Simulation summary

Measurements on HfO2 (phase not stated) find a static permittivity of 25 (gate dielectric).
Task: estimate the PBEsol result for t-hafnium(IV) oxide (remark: doubtful).
Answer: static dielectric constant 61.5

Q: What does r²SCAN+D3(BJ)-ATM give for Ga2AlPAs2 (space group P3m1) (+1% biaxial strain in the (0001) plane)?
A: The static dielectric constant is 11.8.

Task: estimate the PBEsol result for ordered CuBr0.5I0.5 (space group R3m, rhombohedral) (remark: doubtful).
Answer: static dielectric constant 8.6

Q: What does PBE give for dolomite-type Mg0.5Cd0.5CO3?
A: The static dielectric constant is 8.3.

As measured, RbCl (B1, Fm-3m) has a static permittivity of 4.95 (at 0.86 MHz).
Q: What does PBEsol give for RbCl (space group Pm-3m)?
A: The static dielectric constant is 7.7.

Q: What does PBEsol give for GeO4Ti (space group P-4m2, tetragonal)?
A: The static dielectric constant is 33.5.

Q: What does PBEsol+D3(BJ)-ATM give for LiOH (space group P4/nmm) (-2.4% uniaxial strain along [110], other dimensions held)?
A: The static dielectric constant is 9.6.

Q: What does PBE give for Al3BN4 (space group P-43m, cubic)?
A: The static dielectric constant is 10.0.

When AgCl (Fm-3m) is measured, the static permittivity is 12.3 (at 2 MHz).
Q: What does PBE give for chlorargyrite (silver monochloride)?
A: The static dielectric constant is 15.2.

Task: estimate the PBEsol result for Al2InP3 (space group P3m1, trigonal) (biaxially strained by -2.4% in the (0001) plane).
Answer: static dielectric constant 11.3

Experimentally, LaScO3 (Pnma) has a static permittivity of 30 (298 K).
Q: What does PBE give for LaScO3 (space group P3m1)?
A: The static dielectric constant is 25.8.

Task: estimate the PBE result for HfO8SiZr2 (space group I-4, tetragonal).
Answer: static dielectric constant 22.5

Q: What does r²SCAN give for Cs4TiGeCl12 (space group R-3m)?
A: The static dielectric constant is 5.6.

Q: What does PBEsol give for AlBInN3 (space group P3m1, trigonal) (remark: doubtful)?
A: The static dielectric constant is 19.4.

Task: estimate the PBEsol+D3(BJ) result for ordered Ba0.5Sr0.5O (space group R-3m, rhombohedral) ((0001) biaxial strain, ε_∥ = -4.5%, ε_⊥ = 0).
Answer: static dielectric constant 25.6

Task: estimate the PBEsol result for cubic NaAsF6 (space group Fm-3m) (on the lattice of NaPF6).
Answer: static dielectric constant 3.1

When unstrained AlN (P63mc) is measured, the static permittivity is 9 (approximate).
Task: estimate the PBEsol result for AlN (aluminium nitride) (-2.4% uniaxial strain parallel to [11-20]).
Answer: static dielectric constant 8.5

Task: estimate the r²SCAN+D4 result for ordered Ga0.75Al0.25P0.5As0.5 (space group Cm, monoclinic) (+1.5% uniaxial strain parallel to [001]).
Answer: static dielectric constant 11.7

Task: estimate the PBE+D3(BJ) result for orthorhombic silicon(IV) sulfide (space group Ibam, orthorhombic) (biaxially strained by +2.4% in the (001) plane).
Answer: static dielectric constant 5.2

Q: What does PBE give for cubic perovskite caesium calcium fluoride (space group Pm-3m, cubic)?
A: The static dielectric constant is 9.3.

Q: What does PBEsol give for zinc-blende beryllium selenide (space group F-43m, cubic)?
A: The static dielectric constant is 7.8.

Task: estimate the PBEsol result for Na2PdC2 (space group P-3m1) (remark: doubtful).
Answer: static dielectric constant 12.3

Q: What does PBEsol give for ordered Si0.25Ge0.75O2 (space group Immm, orthorhombic)?
A: The static dielectric constant is 13.3.

Q: What does PBE give for MgCdZnS3 (space group P3m1)?
A: The static dielectric constant is 8.8.